Computed values

| Compound | Symmetry | Case | Method | Remark | Result |
|---|---|---|---|---|---|
| copper(II) orthovanadate (Cu3V2O8) | P2_1/c, No. 14 | Fe substitutional on Cu (site 2 of 2), site fraction 1/6 | PBEsol+DMFT | not the ground state | largest lasting moment of a d shell in the paramagnet 3.689 μB; largest instantaneous moment of a d shell 3.734 μB |
| BaCu2Ga5 | Immm, No. 71 | (010)-oriented surface, t_film = 10.6 Å | r²SCAN | - | calculated band gap 0.00 eV |
| Au2Cu3InSn6 | P-3m1, No. 164 | (10-10)-oriented surface, t_film = 7.4 Å | r²SCAN | - | mean distance to the nearest neighbour 2.662 Å; distance between the film's outermost nuclei 6.848 Å; shortest distance between two atoms 2.606 Å |
| SrTa4O11 | P6322 | - | r2SCAN+D3(BJ) | doubtful: it includes the strain energy of another functional's geometry | energy of formation -3.23 eV per atom |
| ScNiAl2 | - | (001) surface slab, approx. thickness 13 Å, Zn instead of the outermost Al | r²SCAN | - | work function 4.19 eV |
| HgMoIr2 | P4/mmm | - | PBEsol | - | elastic constant C33 328.3 GPa; elastic constant C44 84.24 GPa; Poisson's ratio (Hill average) 0.319; longitudinal speed of sound in a polycrystal 4.545 km/s; transverse speed of sound in a polycrystal 2.344 km/s; elastic Debye temperature 312.6 K |
| VW8Mo4 | R-3m, No. 166 | (0001)-oriented surface, t_film = 11.7 Å | r²SCAN | - | mean distance to the nearest neighbour 2.621 Å; distance between the film's outermost nuclei 10.41 Å; shortest distance between two atoms 2.504 Å |
| InGa2AlO6 | C2/c | (001) surface, 10.4 Å film | SevenNet-0 (machine-learned potential) | - | surface energy 1.14 J/m² |
| U4B3C5 | Pmm2 | Sc substituting for U (site 1 of 4), 25% Sc | r2SCAN+SOC | - | density of states within about 0.4 eV of the Fermi level 0.927 states/eV per atom |
| Mg3Zn2In | P4/mmm | (110) surface, 9.2 Å film | PBEsol+D3 | doubtful: it includes the strain energy of another functional's geometry | surface energy 1.11 J/m² |
| La2ZnSi | P2_1/m, No. 11 | neutral C at an interstitial site, pure-element reservoirs, 32-atom supercell | HSE06 | doubtful: it includes the strain energy of another functional's geometry | defect formation energy 0.70 eV |
| FeCoPt4Ni3 | Cm, No. 8 | - | BEEF-vdW | doubtful: it includes the strain energy of another functional's geometry | energy of mixing from Fe2Pt4Ni3 and Co2Pt4Ni3 in the C2/m structure 0.021 meV/atom |